First-principles data

Task: estimate the r2SCAN (our DFT code, on a learned potential's structure) result for a (11-21) grain boundary in Ru with C in hole 1.
Answer: specific resistance 0.6416 fΩ m²

Task: estimate the a tunnelling model on r2SCAN (VASP, relaxed, force limit: 0.01) result for the Ga-on-Ge substitution with 7 Ti and 1 Ge neighbours in the film of the a-Ti₀.₅₀Ge₀.₅₀-on-Ge contact (site 7, sample 1).
Answer: log10 of the contact resistivity in Ω cm² -9.10

Task: estimate the PET-MAD (a learned potential) result for chemisorbed oxygen on Sc(0001) with +3% lattice strain.
Answer: O adsorption energy at 1/4 ML -7.55 eV, O adsorption energy from 1/4 to 1/2 ML -7.22 eV, O adsorption energy from 1/2 to 1 ML -7.18 eV and upright O vibration at 1/4 ML 385 cm⁻¹

Task: estimate the PET-MAD (a learned potential) result for a Ru (101̄3) grain boundary with interstitial S at site 1 and substitutional O at the loose site.
Answer: segregation energy per defect -1.08 eV, boundary energy -0.931 J/m² and excess volume 0.876 Å

Task: estimate the PET-MAD (a learned potential) result for the Σ3(112) GB in Mo with interstitial S at site 1 in a 2× supercell.
Answer: segregation energy per defect 0.334 eV, boundary energy 0.804 J/m² and excess volume 0.670 Å

Q: What does PET-OMATPES (a learned potential) give for a Σ17(530) grain boundary in Co, second form, with S in hole 1 and B in hole 2 and P for its tight atom?
A: The segregation energy per defect is -1.81 eV, the boundary energy is -0.931 J/m² and the excess volume is 0.884 Å.

Q: What does r2SCAN (VASP, relaxed) give for Sb for Ge in plane 3 (site 4, with 4 Si as neighbours) at a contact of amorphous Ni0.50(Si,Ge)0.50 on Si0.5Ge0.5, sample 2?
A: The segregation energy from the bulk is -0.691 eV, the shift of the electron barrier is -0.600 eV and the volume added by the dopant is 7.83 Å³.

Task: estimate the PET-MAD (a learned potential, grain ang: 16, relaxed ang: 12) result for a Σ11(332) Mo GB with O inserted interstitially at position 1.
Answer: segregation energy per defect -2.46 eV and excess volume 0.394 Å